First-principles data

| formula | space group | case | method | remark | isotropic hyperfine parameter a(⁶⁹Ga) [MHz] | ⁶⁹Ga anisotropic hyperfine parameter b (A∥ = a + 2b) [MHz] |
|---|---|---|---|---|---|---|
| GaN | - | Sc replacing Ga complexed with B replacing Ga (Sc_Ga–B_Ga), charge +1, spin 1/2, about Cs symmetry, nucleus: Ga with 4 N at 1.92 to 2.03 Å, 5.22 Å from the atom with the most spin, mean of 2 alike | HSE06 hybrid DFT | the isotropic part lacks core polarization | -9.39 | 0.83 |
| beta-Ga2O3 | C2/m, #12 | S replacing O complexed with N replacing O (S_O–N_O), charge 0, spin 1/2, on the O site with 3 Ga at a mean 1.91 Å and the O site with 3 Ga at a mean 1.87 Å, about C1 symmetry, nucleus: Ga with 2 O at 1.82 to 1.84 Å, 1 N at 1.86 Å and 1 S at 2.19 Å, 1.86 Å from the atom with the most spin | DD-PBE0 on HSE06 geometries | this charge is never the stable one; the isotropic part lacks core polarization | -132 | 2.72 |